Q: What does DD-PBE0 on HSE06 geometries give for the $\mathrm{Fe_{Al}}$ defect in α-alumina (charge -1, spin 2, about C1 symmetry, nucleus: Al with 6 O at 1.82 to 1.99 Å, 3.16 Å from the atom with the most spin) (remark: the isotropic part lacks core polarization)?
A: The a$_{iso}$(²⁷Al) is 1.42 MHz and the ²⁷Al anisotropic hyperfine constant b (A∥ = a + 2b) is 0.65 MHz.

Q: What does PBEsol on rescaled r²SCAN geometries give for an isolated 2.93 nm thick (100) slab of PtAl (P2$_1$3) (24 layers of atoms, each face ending in aluminum and platinum, cut 0.92 Å above the Al/Pt layer beneath) (remark: not checked against measurements)?
A: The energy per atom relative to the bulk crystal at 0 K is 0.101 eV atom⁻¹ and the excess energy normalized by the nominal surface area at 0 K is 1.64 J/m^2.

Q: What does r²SCAN-D4//ωB97X-D3(BJ) give for the process WF$_3$Cl$_3$(g) + e⁻ → WF$_2$Cl$_3$(g) + F⁺(g) + 2e⁻ (remark: not checked against measurements)?
A: The thermodynamic energy threshold E$_{thr}$ at 0 K is 21.99 eV.

Q: What does ωB97X-D3(BJ) give for the protonolysis reaction Al(CH$_3$)$_2$Cl(g) + CH$_3$OH(g) → Al(CH$_3$O)(CH$_3$)$_2$(g) + HCl(g)?
A: The Al–O internuclear separation for the new bond in the first-listed product is 1.70 Å, the BO_Mayer(Al–O) of the new bond in product 1 is 1.14, the Hirshfeld atomic charge of aluminum in product 1 is 0.62 e, the H-Cl distance (new bond, second product) is 1.28 Å and the BO_Mayer(H–Cl) of the new bond in product 2 is 0.99.

Task: estimate the PBEsol ΔSCF on r²SCAN+rVV10 geometries result for a C atom (in CH3Al; bonded to 3 H and Al) of the adsorbed product of the step O-H* + O-AlMe2* → (O)2AlMe* + CH4 (earlier: AlMe3 monomer binds at O-H and loses Me as CH4) on amorphous InGaZnO4 with 6.9 OH per nm² (coverage 0.86 per nm²) (remark: not checked against measurements; one small patch, and a learned potential made the glass; the surface is metastable, as it has a lower form; the product may have lower forms).
Answer: chemical shift of the carbon 1s binding energy relative to carbon bound to 3 H and Al in vapour-phase trimethylaluminium -1.57 eV

Task: estimate the RPBE ΔSCF on r²SCAN+rVV10 geometries result for an S atom (bonded to 4 Mo of the surface) of reacted H2S (split into S (on Mo) and 2 × H (on Mo)) on bare Mo(110) surface (areal coverage of 0.89 per square nanometer) (remark: other products may be lower).
Answer: S 2p3/2 XPS peak position on a Fermi-referenced binding-energy scale calibrated with one measured line 161.71 eV

Task: estimate the ωB97M-V/SMD//B3LYP-D4 result for the second transition state in the aqueous oxidation of the Si-H bond of SiH2(GeH3)-H (a cluster model of SiGe) by H2O2 (3 further explicit waters, etchant at 1 mol/L, multistep oxidation; at this point: H-O forms, Si-H breaks and O-O breaks).
Answer: WBI of the Si–H bond to the leaving group 0.70, q$_{IAO}$(central Si) 0.71 e and net atomic charge of the leaving H from IAO population analysis -0.14 e

Q: What does GGA-PBEsol give for MgO in the rock-salt structure (film orientation: (001), biaxial strain: +1%, SG: I4/mmm, axes: pseudocubic, a ≤ b) (remark: the same calculation in PBEsol on the r2SCAN+rVV10 structure missed its lab check)?
A: The high-frequency dielectric constant along a is 3.21, the b-axis optical permittivity is 3.21 and the clamped-ion dielectric constant in the c direction is 3.17.